Computed values

At the PBEsol at r2SCAN's lattice level, Ga_As-N_As in GaAs (q = 0, point group Cs) (remark: the ground state's spin is unsure; another spin is lower in r2SCAN) shows a mean distance from N to 4 Ga neighbours (for the defect's N, 64-site cell, one k-point) of 2.064 Å.